DFT results

[HSE06] wurtzite AlN with Mg on 25% of the cation sites and Zr on 25% of the cation sites, with the dopants confined to every second basal plane, stress-free, Al24Mg12Zr12N48 cell (remark: this method missed its lab check): calculated Eg (counting any defect levels) = 2.31 eV
[HSE06 on r²SCAN geometries] amorphous-phase In2O3, O atom (bonded to 4 In; to 3 In without the defect; 3.64 Å from the defect) at an O vacancy with one H 2.6 Å away (charge -1; as H on metal; the missing O was bonded to 4 In; the metals nearest to the vacant site are In at 1.8 Å, In at 2.1 Å, In at 2.3 Å, In at 3.0 Å and In at 3.9 Å) (remark: such values missed their lab check; a learned potential made the glass; it may ionize in a larger cell; metals trap two of the electrons, and in HSE06 such forms are almost never as stable as charge +1): ¹⁷O NMR quadrupolar coupling parameter C_Q = -3.18 MHz
[ωB97M-V/C-PCM//B3LYP-D4] wet-etch reaction in which aqueous F⁻ breaks the Si-Si bond of silicon modeled as a SiF3-SiH2SiH3 cluster, 3 added explicit waters, c(etchant) = 1 mol/L, along the associative path (remark: this method missed its lab check): ΔG(separated reactants → product complex) at 25 °C = -134.8 kJ mol⁻¹
[r2SCAN] amorphous phase of In-Ga-Zn-O with 3:1:1 cation stoichiometry, O atom (bonded to 2 In and 1 Ga; 3.96 Å from the defect) at an O vacancy with one H 2.9 Å away (charge -1; as H on metal; the missing O was bonded to 2 In, 1 Ga and 1 Zn; the metals nearest to the vacant site are In at 1.4 Å, Ga at 1.7 Å, In at 2.5 Å, Zn at 2.5 Å and In at 3.6 Å) (remark: not checked against measurements; a learned potential made the glass; metals trap two of the electrons, and in HSE06 such forms are almost never as stable as charge +1; without the cell's charged background, about 0.2 eV higher per unit of positive charge; with the core hole its sign may differ): initial-state O 1s core-level binding energy shift relative to the O average in the defect-free film = 0.21 eV, O 1s binding energy shift in the initial-state approximation, relative to the same atom without the defect = 0.05 eV
[PBEsol on HSE06 geometries] α-quartz silica (P3_221), S-Al pair (S_O–Al_Si), charge +2, spin 1/2, about C1 symmetry, nucleus: O with 1 Si at 1.61 Å and 1 Al at 1.68 Å, 2.82 Å from the atom with the most spin: isotropic ¹⁷O hyperfine constant A_iso = -12.1 MHz, ¹⁷O anisotropic HFCC A_aniso (A∥ = A_iso + 2A_aniso) = -6.78 MHz, ¹⁷O quadrupolar coupling constant CQ = -3.80 MHz, Voronoi atomic spin population ρ = 0.046 electrons
[r²SCAN+rVV10 on r²SCAN geometries] Mo (Im-3m), cleavage through a sheet of Cr on Mo sites in the (100) plane, 2.52 Cr per nm² or 1 per 4 primitive cells of the plane, neutral cell, cut between atomic planes 1.58 Å apart (remark: not checked against measurements; r2SCAN probably overstates the clean faces' magnetism): relaxed work of separation W_sep (both surfaces combined) = 7.08 J/m²
[PBEsol] tungsten adatom on the silicon-terminated (001) face of WSi2 in the C11b structure, lowest-energy termination, no surface reconstruction (remark: not checked against measurements; its lowest form is W on Si's site plus Si adatom; this ideal face wouldn't be stable in equilibrium; may not be converged with the cell's size): effective formation energy, measured from the perfectly stoichiometric bulk crystal at 300 °C = 1.40 eV
[r2SCAN] HfO2 (Pca21), N on O's site, on the O site with 4 Hf neighbours at a mean 2.18 Å, net spin 0 μB at charge +7 and 1 μB at charge +6 (remark: it has rearranged away from the named sites; one charge is never the lowest (negative U); an unsure charge correction; one vibration describes it poorly; a lower structure may be missing; such values missed their lab check): 1D effective phonon energy ħΩ, charge +7, +7/+6 CCD = 47 meV, 1D effective phonon energy ħΩ, charge +6, +7/+6 CCD = 23 meV
[r²SCAN+rVV10] H2S/zb-ZnS(110) (one molecule per top-layer Zn, 1/3 dissociated into SH and H), band of the scissor of SH2 bonded to Zn (3 modes per cell) at the reacting site after the step S-H* + MoO2Cl2 → S-MoO2Cl* + HCl, simulation cell of 1.2 nm² (remark: not checked against measurements; the product may have lower forms): infrared intensity per cell for polarization perpendicular to the surface = 1.4 km/mol
[LAK on r²SCAN geometries] amorphous In-Zn oxide (In:Zn = 1:3), O atom (bonded to 4 Zn; 3.06 Å from the defect) at an O vacancy holding one H (charge +1; as H on metal; the missing O was bonded to 1 In and 3 Zn; nearest metals In at 1.8 Å, Zn at 2.1 Å, Zn at 2.2 Å, Zn at 2.2 Å and In at 3.3 Å) (remark: such values missed their lab check; a learned potential made the glass): ¹⁷O NMR quadrupolar coupling parameter C_Q = -2.05 MHz
[RPBE at r²SCAN's lattice] ZrSiO4 (I41/amd), P on Si's site next to interstitial H, charge -2, C1 symmetry (remark: the structure may be metastable in r2SCAN): length of the defect's H-P bond = 1.406 Å
[PBEsol] In 2-atom cluster supported on TiN(111) with a complete NH layer occupying the next layer of N sites, best structure from the search, no reaction with the substrate (remark: the same calculation in r2SCAN+rVV10 missed its lab check; an idealized termination): binding energy per atom relative to isolated adatoms (positive = bound) = -0.11 eV, adatom detachment energy (one atom, final state an isolated adatom) = -0.21 eV, energy released per atom on forming the adsorbed cluster from free gas-phase atoms (positive if exothermic) = 1.99 eV
[r²SCAN+rVV10] clean (110) facet of rutile SnO2, band of the Hf-Cl stretch of Cl bonded to Hf (one mode per cell) at the reacting site after the step HfCl4 → HfCl3* + Cl*, simulation cell of 1.3 nm² (remark: the product may have lower forms): average interatomic distance in the bonds that stretch = 2.303 Å, Cartesian interatomic force constant along the bond = 15.9 eV/Å²
[r²SCAN+rVV10] polar Pca2₁ ZrO2 with cation-site fractions of 9.38% Sc and 9.38% V, zero external stress, single Zr26Sc3V3O64 SQS cell, concerted ferroelectric switching by O migration across the cation layers via Pbcm (remark: not checked against measurements): ferroelectric switching barrier = 102.9 meV per formula unit, energy of the polarization-reversed state with respect to the starting state, for a fixed dopant arrangement = 0.7 meV per formula unit, spontaneous polarization Ps (half the switched charge along c) = 77.8 μC/cm2
[LAK on r²SCAN geometries] a-InZnO (In:Zn = 2:1), O atom (bonded to 3 In and 1 Zn; 3.55 Å from the defect) at interstitial H (charge -1; as H on metal; nearest metals Zn at 1.6 Å, Zn at 2.4 Å, In at 2.7 Å, In at 3.3 Å and In at 3.4 Å) (remark: such values missed their lab check; a learned potential made the glass; usually not the lowest form at this charge; the sign means little, as η is near 1): ¹⁷O NMR quadrupolar coupling parameter C_Q = -1.43 MHz
[PBEsol] cubic tantalum (Im-3m), N interstitial at a ⟨100⟩ edge dislocation, dislocation with b = ⟨100⟩ lying along ⟨011⟩ in the (011) slip plane, defect–image distance 9.3 Å along the line: N nearest-neighbour distance in bulk = 2.02 Å, Löwdin atomic charge on N (bulk) = -0.58 e
[harmonic transition-state theory on optB88-vdW//rev-vdW-DF2] surface step Mo(N(CH3)2)3(NH3)* → Mo(N(CH3)2)3(NH2)* + H*, β-Mo2N(001), Mo/N termination (remark: the same calculation in rev-vdW-DF2 missed its lab check on barriers; the barrier may be too low, as DFT didn't follow the whole path): log10 of the rate constant of the forward reaction in s⁻¹ at 200 °C = 1.5, log10 of the rate constant of the forward reaction in s⁻¹ at 300 °C = 3.3, log10 of the rate constant of the forward reaction in s⁻¹ at 400 °C = 4.6, log10 of the reverse rate constant in s⁻¹ at 300 °C, per site at unit coverages = -6.2
[HSE06] HfZrO4 (Pc), C on O's site next to Si on Hf's site, polar orthorhombic phase, Hf and Zr in alternate (001) planes, charge -1, spin 1/2, on the O site with 2 Hf and 2 Zr at a mean 2.19 Å, about C1 symmetry, nucleus: Hf with 6 O at 2.04 to 2.36 Å and 1 C at 2.35 Å, 2.35 Å from the atom with the most spin (remark: this charge is never the stable one; the isotropic part lacks core polarization): principal component of A(¹⁷⁷Hf) with the smallest absolute value = 58.1 MHz, principal component of A(¹⁷⁷Hf) with the second-largest magnitude = 58.9 MHz, ¹⁷⁷Hf A-tensor eigenvalue of largest magnitude = 87.0 MHz
[r²SCAN ΔSCF on r²SCAN+rVV10 geometries] bare Ir(111), surface Ir atom (bonded to 9 Ir, and to Co of the adsorbate; level with the adsorbate-free surface's top heavy atom; one of 2 alike) beside intact adsorbed CoCp2, coverage 0.98 per nm² (remark: its lab check passed, but had no case like this; partly dissociated, with a bond stretched by over 18%; may be in another magnetic state): Ir 4f7/2 core-level binding energy relative to EF (calibrated against one experimental peak) = 60.33 eV, ΔEB(Ir 4f7/2) relative to the substrate line = -0.48 eV, Ir 4f7/2 initial-state shift vs. the substrate line = -0.49 eV, final-state relaxation term in BE(Ir 4f7/2) − BE(substrate Ir 4f7/2) = 0.01 eV
[rev-vdW-DF2//r²SCAN+rVV10] O2 adsorbed on amorphous Si3N4 with 4.3 F and 4.3 NH per nm², molecularly adsorbed at 0.86 per nm² (remark: not checked against measurements; one small patch, and a learned potential made the glass; the surface is metastable, as it has a lower form; at best metastable, as a reacted form is lower in r2SCAN+rVV10): energy of adsorption, negative when adsorption is favorable = -0.17 eV
[r²SCAN+rVV10] 2×2 adatom structure of clean Si(111), band of the Si-Ge stretch of GeH3 bonded to Si (mixed with the motion of the slab's own bonds; 2 modes per cell) at the reacting site after the step Ge2H6(g) → GeH3* + GeH3* (at an adatom and the nearest rest atom (bare Si and bare Si)), simulation cell of 1.5 nm² (remark: not checked against measurements; the product may have lower forms; less sure, as it couples to atoms that were held): infrared intensity per cell for polarization perpendicular to the surface = 4.4 km/mol
[HSE06] cubic boron arsenide, vacancy-Si pair (v_B–Si_As), most stable geometry for each charge state (remark: not checked against measurements): ε(0/-1) − E_VBM at ΔV/V = -1.5% (hydrostatic) = 0.628 eV, ε(0/-1) − E_VBM at ΔV/V = +1.5% (hydrostatic) = 0.672 eV, charge transition level ε(0/-1) relative to the VBM at -2% biaxial strain in the (001) plane, most favorable defect orientation = 0.287 eV, charge transition level ε(0/-1) relative to the VBM at +2% biaxial strain in the (001) plane, most favorable defect orientation = 0.410 eV, Fermi level above EV at which the stable charge state changes between 0 and -1, for the lowest-energy defect orientation at -1% strain under uniaxial stress along [110] = 0.518 eV, Fermi level above EV at which the stable charge state changes between 0 and -1, for the lowest-energy defect orientation at +1% strain under uniaxial stress along [110] = 0.554 eV
[r²SCAN-D4/SMD//B3LYP-D4] aqueous-phase H2O2 oxidation of the SiH2(SiH3)-SiH3 cluster model of Si at its Si-Si bond, 6 additional explicit water molecules, 1 M etchant, stepwise oxidation (remark: this method missed its lab check; the change with temperature is unreliable): log10 of the Eyring rate constant per bond (s⁻¹) at 80 °C and 1 M etchant = -0.3
[rev-vdW-DF2] reaction Hf(MeCp)* → Hf(cyclo[C(CH2)CHCHCHCH])* + H* on Hf/N-terminated HfN(100) (remark: this method missed its lab check; the barrier may be too low, as DFT didn't follow the whole path): activation energy from the adsorbed reactant = 0.79 eV